| formula | space group | functional | remark | mixing energy relative to In3GaTe4 and Al3GaTe4 in the I-42m structure [meV per atom] |
|---|---|---|---|---|
| Al2InGaTe4 | I222 | PBE | doubtful: the cell and its end members may not have kept one structure | -51.56 |